Simulation summary

According to DFT-PBE, rhombohedral Ge3Si (R3m, rhombohedral) has a calculated widest band gap in the vicinity of the Fermi level of 0.225 eV and a calculated E_LUMO − E_HOMO of 0.225 eV.